{"compound": "rhombohedral CrMn5AlGe", "space_group": "R3m", "method": "r²SCAN", "theoretical density [g/cc]": 6.09, "energy relative to the most stable decomposition products [meV per atom]": 29, "cohesive energy Ec [eV atom⁻¹]": 3.52, "N(EF) [per eV per atom]": 0.60}
{"compound": "MoSi2-type Zr2Pd", "space_group": "I4/mmm", "method": "r²SCAN", "theoretical density [g/cc]": 7.99, "energy relative to the most stable decomposition products [meV per atom]": -37, "cohesive energy Ec [eV atom⁻¹]": 5.65, "N(EF) [per eV per atom]": 0.61, "experiment": "Zr2Pd (amorphous): density 7.84 g/cm³ (melt-spun metallic glass, nominal composition)"}
{"compound": "brizziite (NaSbO3)", "method": "r²SCAN", "theoretical density [g/cc]": 4.94, "energy relative to the most stable decomposition products [meV per atom]": -86, "cohesive energy Ec [eV atom⁻¹]": 4.22, "experiment": "density 4.95 g/cm³ (brizziite, calculated from X-ray cell)"}
{"compound": "hexagonal CoNi3As4", "space_group": "P63/mmc", "method": "r²SCAN", "theoretical density [g/cc]": 7.96, "cohesive energy Ec [eV atom⁻¹]": 4.03, "N(EF) [per eV per atom]": 0.49}